DFT results

At the r2SCAN+rVV10 level, SrLaAgSe3 in Pnma, #62 (temperature: 300 K) shows a phonon frequency below which 50% of the heat is carried for a grain size of 100 nm of 41 cm^-1 and a phonon frequency below which 90% of the heat is carried for a grain size of 100 nm of 110 cm^-1.
According to r2SCAN meta-GGA, NaPr2(SO4)2F3 in C2/c (at 300 K) has a κ_lat of 1.7 W/(m K), a lattice thermal conductivity without isotope scattering of 1.7 W/(m K), a lattice thermal conductivity at a grain size of 100 nm of 1.5 W/(m K), a lattice thermal diffusivity (D_lat) of 0.72 mm²/s, a ρc_v of 2.36 MJ/(m³ K) and a heat-capacity-weighted mean anharmonic linewidth relative to frequency (%) of 3.8.
According to HSE06+SOC, SrAgScSe3 in P21/m has an intrinsic carrier concentration ni at T = 900 K of 1.2e+16 per cm³.
At the r2SCAN meta-GGA level, BaSc2F8 in C2/m, #12 shows a square root of the per-axis mean-square displacement (MSD) of Ba at 0 K of 0.036 Å, a square root of the per-axis mean-square displacement (MSD) of Sc at 0 K of 0.041 Å and a square root of the per-axis mean-square displacement (MSD) of F at 0 K of 0.061 Å.